Computed values

With HSE06@PBE, we obtain for a free-standing 2D crystal of zinc chloride (R3̄m) (4 layers) an ionization potential of 8.87 eV.
Calculations on a BCT-zinc oxide(110) slab (5.9 Å film) with r²SCAN yield an ionization potential of 6.54 eV. In the lab, ZnO (P63mc) shows an ionisation energy of 7.4 eV.
With LDA, we obtain for a Ga₂AlAs₃(112̄0) slab (P3m1) (6.0 Å film) an ionization potential of 5.18 eV.
Calculations on a free-standing 2D crystal of HfPtS₄ (P2/m) (3 layers) with HSE06@PBE yield an ionization potential of 6.45 eV.
With MS2, we obtain for a TiGe₂O₆(001) slab (C2) (17.6 Å film) an ionization potential of 8.33 eV.
Calculations on a Na₄ZnCdS₄(001) slab (I222) (16.3 Å film) with r²SCAN yield an ionization potential of 5.07 eV.
Calculations on a free-standing 2D crystal of Sn₃SSe₅ (R3) (2 layers) with r²SCAN (remark: doubtful) yield an ionization potential of 6.29 eV.
With PBEsol, we obtain for a Sc₂YN₃(101̄0) slab (P3̄m1) (11.3 Å film) an ionization potential of 3.17 eV.
Calculations on a free-standing 2D crystal of SnZnS₂ (R3m) (4 layers) with PBE0@PBE (remark: doubtful) yield an ionization potential of 5.36 eV.
With PBEsol, we obtain for a sheet of Sn2GeSSe5 (remark: doubtful) an ionization potential of 5.93 eV.
With HSE06@PBE, we obtain for a GeSiO₄(001) slab (P2₁) (14.3 Å film) an ionization potential of 9.54 eV.
With LDA, we obtain for a Pb₄SnS₅(010) slab (Immm) (8.7 Å film) an ionization potential of 4.40 eV.
With PBE, we obtain for a SbGa₂P₂As(100) slab (Imm2) (5.9 Å film) an ionization potential of 5.11 eV.
With PBE, we obtain for a wurtzite zinc sulfide(112̄0) slab (P6₃mc) (7.6 Å film) an ionization potential of 6.25 eV. In experiments on ZnS (phase not stated), the ionisation energy is 7.5 eV (photothreshold).
With HSE06@PBE, we obtain for a Mg₂ZnO₃(101̄0) slab (P3̄m1) (5.2 Å film) an ionization potential of 6.93 eV.
With rVV10, we obtain for a rh-indium oxide(0001) slab (7.3 Å film) an ionization potential of 6.62 eV. When In2O3 (Ia-3) is measured, the ionisation energy is 8.15 eV.
With PBE, we obtain for a MgScAlO₄(112̄0) slab (R3m) (6.5 Å film) an ionization potential of 5.82 eV.
With PBE0@PBE, we obtain for a free-standing 2D crystal of boron nitride (P6̄m2) (3 layers) an ionization potential of 6.97 eV.
With PBE, we obtain for a sheet of Si2Ge2H (with F for the outermost H) an ionization potential of 7.17 eV.
With PBE, we obtain for a free-standing 2D crystal of Pt₂Se₃Te (remark: doubtful) an ionization potential of 5.50 eV.
Calculations on a sheet of tolbachite (CuCl2) (C2/m) (2 layers) with r2SCAN+D3(BJ) yield an ionization potential of 7.09 eV.
With PBE, we obtain for the (010) surface of AlNbO4 (Cmmm) (12.9 Å film) an ionization potential of 7.17 eV.
With rSCAN, we obtain for a free-standing 2D crystal of GeBi₂Te₄ (R3m) (2 layers) (remark: doubtful) an ionization potential of 4.28 eV.
With PBEsol, we obtain for an Al₂PAs(010) slab (Cm) (6.0 Å film) an ionization potential of 5.48 eV.